DFT results

Task: estimate the N12 result for BeCd₃SeTe₃ (R3m).
Answer: energy of formation -0.3 eV/atom

Q: What does HSE06 give for LiCuGa₂S₄ (I-4)?
A: The energy of formation is -0.9 eV/atom.

Q: What does PBEsol give for Pt2AgCu5 (I4/mmm)?
A: The energy of formation is -0.1 eV/atom.

Task: estimate the BEEF-vdW result for Au₃Zn (P4/mmm).
Answer: energy of formation -0.1 eV/atom

Task: estimate the PBEsol result for ordered LuTe₀.₅S₀.₅ (R-3m).
Answer: energy of formation -1.6 eV/atom

Task: estimate the r²SCAN+SOC result for V₆Pd₂CuAu (Amm2).
Answer: energy of formation -0.1 eV/atom

Task: estimate the PBEsol result for alpha-Rb₂Te (Pnma).
Answer: energy of formation -1.0 eV/atom

Task: estimate the RPA@r²SCAN result for HfRuAl₂ (F-43m).
Answer: energy of formation -0.5 eV/atom

Task: estimate the rev-vdW-DF2 result for ordered Mo₀.₇₅W₀.₂₅Te₂ (P-6m2).
Answer: energy of formation -0.1 eV/atom

Task: estimate the LDA result for B₂Al₂N₃As (Cmm2) (remark: doubtful: it includes the strain energy of another functional's geometry).
Answer: energy of formation -0.5 eV/atom

Task: estimate the PBEsol result for Ni2CuSi (I4/mmm).
Answer: energy of formation -0.4 eV/atom

Task: estimate the PET-OMat-S (machine-learned potential) result for BaIr2As2 (I4/mmm).
Answer: energy of formation -0.6 eV/atom